First-principles data

Si(111) with a full layer of H, one on each top Si atom, etch step (*Si)2SiCl2 + Cl2(g) → (*Si)SiCl3 + *SiCl (Cl2 breaking the Si-Si back bond; once the site has reacted with 1 HCl), 1.15 nm² cell / ωB97M-V//r²SCAN+rVV10 (remark: not checked against measurements) / adsorption energy E_ads prior to reaction, with negative values for exothermic adsorption -0.20 eV / ΔE_rxn (separated reactants → product, most favourable site found) -2.15 eV
a-SiO2 with a surface Si-CH3 concentration of 4.1 × 10¹⁴ cm⁻², etch step (*O)3Si(CH3) + H2O(g) → (*O)3Si(OH) + CH4(g) (H2O replacing CH3), at the Si that starts bonded to O at 1.61, O at 1.64, O at 1.66 and C at 1.84 Å, whose 1.84 Å bond breaks, 1.45 nm² cell / rev-vdW-DF2//r²SCAN+rVV10 (remark: not checked against measurements; one patch of a glass that a learned potential made; one site of one small amorphous model) / adsorption energy ΔE_ads of the unreacted species (more negative = more strongly bound) -0.38 eV